First-principles data

rhombohedral Ge₄SSeTe₂ (space group #160), neutral germanium-on-selenium antisite (Ge_Se), 32-atom cell by hybrid DFT (HSE06) → computed largest gap near E$_{F}$ 0.356 eV, computed energy gap between occupied and unoccupied states 0.000 eV
Cd3Hg3SeTe5 (space group Cm) by mBJ → computed largest gap near E$_{F}$ 0.529 eV, computed energy gap between occupied and unoccupied states 0.529 eV
Hf3Si3N8 (space group C2) by DFT (PBEsol) → computed largest gap near E$_{F}$ 1.728 eV, computed energy gap between occupied and unoccupied states 1.728 eV
Al$_{3}$Ga$_{2}$InSb$_{6}$ (space group Cm, No. 8), neutral In$_{Ga}$ center (site 2 of 2), supercell of 36 atoms by DFT (r2SCAN) → computed largest gap near E$_{F}$ 0.815 eV, computed energy gap between occupied and unoccupied states 0.815 eV
ClINbSe$_{2}$ (space group P$\bar{1}$, No. 2), neutral V$_{Se}$ center (site 2 of 2), supercell of 30 atoms by HSEsol → computed largest gap near E$_{F}$ 1.808 eV, computed energy gap between occupied and unoccupied states 1.808 eV
AsK (space group P2$_{1}$2$_{1}$2$_{1}$, No. 19), neutral V$_{K}$ center (5-fold site), supercell of 32 atoms by hybrid DFT (HSE06) → computed largest gap near E$_{F}$ 1.236 eV, computed energy gap between occupied and unoccupied states 0.000 eV
Cd$_{2}$Hg$_{2}$S$_{5}$Zn (space group Cm, No. 8), neutral V$_{Cd}$ center (site 1 of 2), supercell of 50 atoms by optB88-vdW → computed largest gap near E$_{F}$ 0.556 eV, computed energy gap between occupied and unoccupied states 0.000 eV
CdIn$_{2}$O$_{4}$ (space group I4$_{1}$/amd, No. 141), Li$_{In}$ center, 1 in every 8 substituted by hybrid DFT (HSE06) (remark: doubtful: the cell isn't fully relaxed) → computed largest gap near E$_{F}$ 1.375 eV, computed energy gap between occupied and unoccupied states 0.360 eV, total spin moment per cell 2 μB, maximum spin magnetic moment on a single atom 0.790 μB